AuAgPt₈ [P2/m, #10] was studied in TM, where its density of states within about 0.4 eV of the Fermi level equals 1.203 states/eV per atom and its energy of mixing from Pt4Ag and Pt4Au in the R-3m structure equals -5.729 meV/atom.
Within HSE06 hybrid DFT, an Irᵢ⁰ center in Sn₃Ir₄La₂Ge [P4̄m2, #115] (30-atom cell) is found to have a density of states within about 0.4 eV of the Fermi level of 0.380 states/eV per atom.
Within DFT (PBEsol), Pd8Ag [C2/m] is found to have a density of states within about 0.4 eV of the Fermi level of 1.617 states/eV per atom.
Within DFT (PBEsol), a F_{O} center (next to 3 Cd and 1 Cu) in Zn₂CdCuO₄ [P3m1, #156] (6.25% F) is found to have a density of states within about 0.4 eV of the Fermi level of 0.351 states/eV per atom, a net spin moment of the cell of 0.000 μB and a largest spin moment on one atom of 0.002 μB.
Within PBEsol+SOC, a neutral P vacancy (next to 6 Co and 3 Sc) in ScCoP [P31m] (27-atom cell) is found to have a density of states within about 0.4 eV of the Fermi level of 0.620 states/eV per atom and a largest orbital moment on one atom, in size of 0.032 μB.
Within HSE06 hybrid DFT, GaMn₈Ge₃ [Amm2, #38] is found to have a density of states within about 0.4 eV of the Fermi level of 0.383 states/eV per atom, a spin polarisation near the Fermi level of -29.59 % and a largest spin moment on one atom of 4.251 μB.
A S_{P} center in La₈As₃P₃N [R3̄m, #166] (1 in 6) was studied in r2SCAN meta-GGA, where its density of states within about 0.4 eV of the Fermi level equals 0.566 states/eV per atom.
A Pb_{Sn} center (site 1 of 2) in Sn₃InTe₄ [P4/mmm, #123] (1 in 12) was studied in HSE12s, where its density of states within about 0.4 eV of the Fermi level equals 0.210 states/eV per atom.
RbO₈ [P4/mmm, #123] was studied in r2SCAN meta-GGA, where its density of states within about 0.4 eV of the Fermi level equals 0.400 states/eV per atom.
Within r2SCAN meta-GGA, a C_{Ge}⁰ center (site 3 of 6) in Ge₆Si₅C₃ [Cm, #8] (28-atom cell) is found to have a density of states within about 0.4 eV of the Fermi level of 0.050 states/eV per atom.
Within DFT (PBEsol), a Fe_{Pt} center in L12 Pt₃Cr (1 in 24) is found to have a density of states within about 0.4 eV of the Fermi level of 1.099 states/eV per atom, a spin polarisation near the Fermi level of 52.79 %, a net spin moment of the cell of 24.93 μB and a largest spin moment on one atom of 2.803 μB.
Within mBEEF, a Sb_{Ti} center in delta′-Ti₂N (1 in 20) is found to have a density of states within about 0.4 eV of the Fermi level of 0.537 states/eV per atom.
PtCo₄Mo [F4̄3m, #216] was studied in r2SCAN meta-GGA (remark: doubtful), where its density of states within about 0.4 eV of the Fermi level equals 1.087 states/eV per atom, its spin polarisation near the Fermi level equals -52.75 % and its largest spin moment on one atom equals 1.717 μB.
A Sn_{Al} center in AlTiLa₃S₇ [P6₃, #173] (1 in 4) was studied in r2SCAN meta-GGA, where its density of states within about 0.4 eV of the Fermi level equals 0.211 states/eV per atom, its spin polarisation near the Fermi level equals 94.57 %, its net spin moment of the cell equals 9 μB and its largest spin moment on one atom equals 1.432 μB.
Substitutional Bi on the Al site (site 1 of 7) in MoAl4 [Cm, monoclinic] (8.33% Bi doping) was studied in BLYP, where its density of states within about 0.4 eV of the Fermi level equals 0.313 states/eV per atom.
Within MS1, an As_{Si} center (site 3 of 5) in Sn₈Ge₃Si₅ [Pm, #6] (1 in 10) is found to have a density of states within about 0.4 eV of the Fermi level of 0.135 states/eV per atom.